When CO₂ on aminated monoclinic HfO₂(001) bearing 3.8 nm⁻² bridging NH₂ and 3.8 nm⁻² bridging OH (adsorbed without dissociation, 0.95/nm²) is calculated with r²SCAN+rVV10 (remark: the surface is metastable, as it has a lower form; at best metastable, as a reacted form is lower in r2SCAN+rVV10), the closest bonding distance of adsorbate O to surface Hf is 2.18 Å, the closest bonding distance of adsorbate C to surface O is 1.44 Å, the shortest N-H···O hydrogen bond length, from surface H to acceptor O is 2.27 Å and the largest change in C-O bond length on adsorption is 0.124 Å.